Calculated properties

formula & space group & case & theory & remark & result \\
\hline
GaN & P63mc & Li on Ga's site at the threading edge (a-type) dislocation, Burgers vector 1/3⟨11-20⟩, line along [0001], glide plane (1-100), core structure: 5/7 ring, one defect per 10.4 Å of line & HSE06 on r²SCAN geometries & not checked against measurements & most stable charge state at the dislocation core with the Fermi level 51% of the way up the gap 0.00 e; ground-state charge of the defect in bulk material away from the dislocation, Fermi level 51% of the gap above the valence band edge -2 e; Fermi level above the bulk VBM at which the defect at the core changes between charge states 0 and -2 2.64 eV; +1/0 charge-state transition energy in the bulk crystal, away from the dislocation, referenced to the bulk valence band edge 0.03 eV; 0/-1 charge-state transition energy in the bulk crystal, away from the dislocation, referenced to the bulk valence band edge 0.41 eV; -1/-2 charge-state transition energy in the bulk crystal, away from the dislocation, referenced to the bulk valence band edge 1.19 eV \\
an extra Cr atom in amorphous InGaZnO4 & - & Fermi level at mid-gap & r²SCAN+rVV10 on r²SCAN geometries & not checked against measurements; a learned potential made the glass & energetically favored charge state 3 e \\
CSi & P6$_{3}$mc, hexagonal & Al on Si's site at the C core of the Frank partial of vacancy type, polytype 4H, Burgers vector b = 1/4[0001], line sense ⟨11-20⟩, fault lying in (0001), best core structure located, defects 12.3 Å apart along the core & HSE06 on r²SCAN geometries & not checked against measurements & equilibrium charge state q at the dislocation core for E$_{F}$ = E$_{VBM}$ + E$_{g}$/2 -1 e; most stable charge state in the bulk with the Fermi level at mid-gap -1 e; Fermi level above the bulk VBM at which the defect at the core changes between charge states +1 and 0 0.98 eV; Fermi level above the bulk VBM at which the defect at the core changes between charge states 0 and -1 1.25 eV \\
Si & Fd-3m & interstitial O at the Frank partial of vacancy type, Burgers vector 1/3⟨111⟩, line along ⟨110⟩, fault plane (111), core structure: 5/7 ring, with every atom fourfold, one defect per 15.4 Å of line & HSE06 on r²SCAN geometries & not checked against measurements & equilibrium charge state q at the dislocation core for E$_{F}$ = E$_{VBM}$ + E$_{g}$/2 0.00 e; most stable charge state in the bulk with the Fermi level at mid-gap 0.00 e \\